Computed values

1. IrP2 in P21/c, holes: r2SCAN with spin–orbit coupling (remark: The undoped crystal's own electrons and holes change the coefficient by 10 μV/K or more up to 10¹⁹ per cm³ at 900 K, and the second set's often at heavier doping and lower temperature too. Those values hang on the gap, and on giving electrons and holes the same relaxation time. r2SCAN usually makes a gap too narrow. HSE06 gives these bands a gap of 1.17 eV) S (300 K, doping 1e+18 cm⁻³) 480 μV K⁻¹, S (300 K, doping 1e+19 cm⁻³) 289 μV K⁻¹, S (300 K, doping 1e+20 cm⁻³) 148 μV K⁻¹, S (300 K, doping 1e+21 cm⁻³) 58 μV K⁻¹
2. Cs3ReO5 in Cmcm, #63, holes in the valence band: HSE06 with spin–orbit coupling (remark: The holes are so heavy that they may hop rather than move in bands, which the calculation assumes) S (300 K, doping 1e+18 cm⁻³) 806 μV K⁻¹, S (300 K, doping 1e+19 cm⁻³) 608 μV K⁻¹, S (300 K, doping 1e+20 cm⁻³) 409 μV K⁻¹, S (300 K, doping 1e+21 cm⁻³) 207 μV K⁻¹
3. Cs2PbO3 in Cmcm, #63, electron transport: r2SCAN with spin–orbit coupling S (300 K, doping 1e+18 cm⁻³) -412 μV K⁻¹, S (300 K, doping 1e+19 cm⁻³) -221 μV K⁻¹, S (300 K, doping 1e+20 cm⁻³) -74 μV K⁻¹, S (300 K, doping 1e+21 cm⁻³) -22 μV K⁻¹
4. LiInSiO4 in Pnma, holes: HSE06 with spin–orbit coupling S (300 K, doping 1e+18 cm⁻³) 744 μV K⁻¹, S (300 K, doping 1e+19 cm⁻³) 546 μV K⁻¹, S (300 K, doping 1e+20 cm⁻³) 348 μV K⁻¹, S (300 K, doping 1e+21 cm⁻³) 156 μV K⁻¹
5. Sr4GaTaO8 in Cmmm, #65, electron transport: r2SCAN with spin–orbit coupling S (300 K, doping 1e+18 cm⁻³) -550 μV K⁻¹, S (300 K, doping 1e+19 cm⁻³) -353 μV K⁻¹, S (300 K, doping 1e+20 cm⁻³) -170 μV K⁻¹, S (300 K, doping 1e+21 cm⁻³) -68 μV K⁻¹
6. Li4MoO5 in P-1, #2, holes in the valence band: r2SCAN with spin–orbit coupling S (300 K, doping 1e+18 cm⁻³) 750 μV K⁻¹, S (300 K, doping 1e+19 cm⁻³) 551 μV K⁻¹, S (300 K, doping 1e+20 cm⁻³) 353 μV K⁻¹, S (300 K, doping 1e+21 cm⁻³) 160 μV K⁻¹
7. scandium monosilicate in I41/amd, #141, holes in the valence band: r2SCAN with spin–orbit coupling S (300 K, doping 1e+18 cm⁻³) 697 μV K⁻¹, S (300 K, doping 1e+19 cm⁻³) 500 μV K⁻¹, S (300 K, doping 1e+20 cm⁻³) 309 μV K⁻¹, S (300 K, doping 1e+21 cm⁻³) 149 μV K⁻¹
8. Pb3ZrTi2O9 in Pmm2, holes: HSE06 with spin–orbit coupling S (300 K, doping 1e+18 cm⁻³) 484 μV K⁻¹, S (300 K, doping 1e+19 cm⁻³) 289 μV K⁻¹, S (300 K, doping 1e+20 cm⁻³) 118 μV K⁻¹, S (300 K, doping 1e+21 cm⁻³) 29 μV K⁻¹
9. alpha-calcium dihydride, electron transport: HSE06 with spin–orbit coupling S (300 K, doping 1e+18 cm⁻³) -567 μV K⁻¹, S (300 K, doping 1e+19 cm⁻³) -370 μV K⁻¹, S (300 K, doping 1e+20 cm⁻³) -183 μV K⁻¹, S (300 K, doping 1e+21 cm⁻³) -56 μV K⁻¹
10. borcarite Ca4Mg[B4O6(OH)6](CO3)2, electron transport: r2SCAN with spin–orbit coupling S (300 K, doping 1e+18 cm⁻³) -574 μV K⁻¹, S (300 K, doping 1e+19 cm⁻³) -377 μV K⁻¹, S (300 K, doping 1e+20 cm⁻³) -190 μV K⁻¹, S (300 K, doping 1e+21 cm⁻³) -35 μV K⁻¹
11. half-Heusler TaCoSn, electron transport: r2SCAN with spin–orbit coupling (remark: The undoped crystal's own electrons and holes change the coefficient by 10 μV/K or more up to 10¹⁸ per cm³ at 900 K, and the second set's often at heavier doping and lower temperature too. Those values hang on the gap, and on giving electrons and holes the same relaxation time. HSE06 gives these bands a gap of 1.44 eV) S (300 K, doping 1e+18 cm⁻³) -602 μV K⁻¹, S (300 K, doping 1e+19 cm⁻³) -405 μV K⁻¹, S (300 K, doping 1e+20 cm⁻³) -215 μV K⁻¹, S (300 K, doping 1e+21 cm⁻³) -75 μV K⁻¹
12. SrMgNiH4 in P213, #198, electron transport: HSE06 with spin–orbit coupling S (300 K, doping 1e+18 cm⁻³) -699 μV K⁻¹, S (300 K, doping 1e+19 cm⁻³) -501 μV K⁻¹, S (300 K, doping 1e+20 cm⁻³) -304 μV K⁻¹, S (300 K, doping 1e+21 cm⁻³) -121 μV K⁻¹
13. C14H26CdN2O12 in P-1, holes: r2SCAN with spin–orbit coupling (remark: The holes are so heavy that they may hop rather than move in bands, which the calculation assumes) S (300 K, doping 1e+18 cm⁻³) 783 μV K⁻¹, S (300 K, doping 1e+19 cm⁻³) 584 μV K⁻¹, S (300 K, doping 1e+20 cm⁻³) 386 μV K⁻¹, S (300 K, doping 1e+21 cm⁻³) 188 μV K⁻¹
14. half-Heusler YNiSb, holes in the valence band: HSE06 with spin–orbit coupling S (300 K, doping 1e+18 cm⁻³) 397 μV K⁻¹, S (300 K, doping 1e+19 cm⁻³) 209 μV K⁻¹, S (300 K, doping 1e+20 cm⁻³) 75 μV K⁻¹, S (300 K, doping 1e+21 cm⁻³) 25 μV K⁻¹
15. Ag2BeSnSe4 in I-4, #82, electron transport: HSE06 with spin–orbit coupling S (300 K, doping 1e+18 cm⁻³) -253 μV K⁻¹, S (300 K, doping 1e+19 cm⁻³) -96 μV K⁻¹, S (300 K, doping 1e+20 cm⁻³) -29 μV K⁻¹
16. Rh(SO4)F in P-1, electrons: r2SCAN with spin–orbit coupling S (300 K, doping 1e+18 cm⁻³) -714 μV K⁻¹, S (300 K, doping 1e+19 cm⁻³) -516 μV K⁻¹, S (300 K, doping 1e+20 cm⁻³) -321 μV K⁻¹, S (300 K, doping 1e+21 cm⁻³) -146 μV K⁻¹